Calculated properties

trigonal F3H6P3Y2 in P321, neutral interstitial phosphorus (P_i), 42-atom cell by DFT (PBE) => maximum host-atom displacement 1.903 Å
rhombohedral AlGaO3 in R32, neutral hydrogen interstitial defect (H_i), 40-atom cell by DFT (PBEsol) => maximum host-atom displacement 0.234 Å
In3Cu5O4 in P2, neutral In interstitial, 24-atom cell by DFT (PBE) => maximum host-atom displacement 1.289 Å
tetragonal CdPbTi2 in I4/mmm, neutral interstitial cadmium (Cd_i), 32-atom cell by DFT (PBE) => maximum host-atom displacement 0.819 Å
orthorhombic HfO8Zr3 in Amm2, neutral oxygen-site vacancy (V_O) (site 3 of 6), 24-atom cell by DFT (PBE) => maximum host-atom displacement 0.110 Å
trigonal AsIn2Sb in P3m1, neutral interstitial indium (In_i), 36-atom cell by DFT (PBE) => maximum host-atom displacement 0.210 Å
Cd2Zn2SSe3 in Pm, neutral S interstitial, 32-atom cell by DFT (r2SCAN) => maximum host-atom displacement 1.143 Å
C in Fd-3m, neutral F interstitial, 54-atom cell by DFT (r2SCAN) => maximum host-atom displacement 0.503 Å
Ga7As3Sb4 in P1, neutral F interstitial, 28-atom cell by DFT (r2SCAN) => maximum host-atom displacement 0.308 Å
triclinic CGe3Si6Sn2 in P1, neutral carbon-on-silicon antisite (C_Si) (site 5 of 6), 36-atom cell by DFT (PBEsol) => maximum host-atom displacement 0.390 Å
NiAs-type MgTe in P63/mmc, neutral Te interstitial, 48-atom cell by DFT (r2SCAN) => maximum host-atom displacement 1.295 Å
trigonal Mg2O3Zn in P-3m1, neutral hydrogen interstitial defect (H_i), 48-atom cell by DFT (r2SCAN) => maximum host-atom displacement 0.415 Å
rhombohedral S3Sn2Te in R-3m, neutral hydrogen interstitial defect (H_i), 24-atom cell by DFT (PBEsol) => maximum host-atom displacement 0.366 Å
Fe2TeO6 in P42/mnm, neutral F interstitial, 36-atom cell by DFT (PBE) (remark: not the ground state) => maximum host-atom displacement 0.696 Å
zinc-blende AsGa in F-43m, neutral interstitial gallium (Ga_i), 54-atom cell by DFT (PBEsol) => maximum host-atom displacement 0.159 Å
AgCu7O4 in P2/m, neutral Ag interstitial, 24-atom cell by DFT (PBEsol) => maximum host-atom displacement 1.229 Å
monoclinic Cl2NbS2 in C2/m, neutral interstitial niobium (Nb_i), 30-atom cell by PBE+D3(BJ) => maximum host-atom displacement 0.490 Å
cristobalite-type GeO2 in P4_12_12, neutral interstitial oxygen (O_i), 24-atom cell by DFT (PBEsol) => maximum host-atom displacement 0.626 Å
AlHf2VO8 in I-4, neutral O vacancy (next to 1 V), 24-atom cell by DFT (PBE) => maximum host-atom displacement 0.346 Å
Sr4CaCl10 in Immm, neutral Ca interstitial, 30-atom cell by DFT (PBEsol) => maximum host-atom displacement 0.189 Å
CoNi3Si8 in Pm-3m, neutral Co interstitial, 24-atom cell by DFT (PBE) => maximum host-atom displacement 2.663 Å
orthorhombic MoN2W in Pmm2, neutral hydrogen interstitial defect (H_i), 32-atom cell by DFT (PBE) => maximum host-atom displacement 0.181 Å
orthorhombic O3PdSr2 in Immm, neutral oxygen-site vacancy (V_O) (next to 1 Pd), under +3.6% of biaxial strain in the (001) plane, 30-atom cell by DFT (PBE) => maximum host-atom displacement 0.250 Å
trigonal GeSi11 in P3m1, neutral interstitial germanium (Ge_i), 48-atom cell by DFT (PBEsol) => maximum host-atom displacement 1.661 Å
In4Sb3As in P-43m, neutral H interstitial, 32-atom cell by DFT (PBE) => maximum host-atom displacement 0.665 Å
Hf2Ta3C5 in C2/m, neutral H interstitial, 30-atom cell by DFT (r2SCAN) => maximum host-atom displacement 0.115 Å
SnGeSeTe in R3m, neutral Cu interstitial, 28-atom cell by DFT (PBE) => maximum host-atom displacement 0.607 Å
Pt3S2Se4 in P-3m1, neutral H interstitial, 36-atom cell by PBE+D3(BJ) => maximum host-atom displacement 0.458 Å
tetragonal GeO8SiZr2 in I-4, neutral interstitial oxygen (O_i), 24-atom cell by DFT (LDA) => maximum host-atom displacement 0.531 Å
rhombohedral CSnTeZn in R3m, neutral tin-on-zinc antisite (Sn_Zn), 28-atom cell by DFT (PBEsol) => maximum host-atom displacement 0.207 Å
TiSnSSe3 in P3m1, neutral H interstitial, 24-atom cell by PBE+D3(BJ) => maximum host-atom displacement 0.158 Å
wolframite-type NbO4Sc in P2/c, neutral interstitial scandium (Sc_i), 24-atom cell by DFT (PBEsol) => maximum host-atom displacement 0.449 Å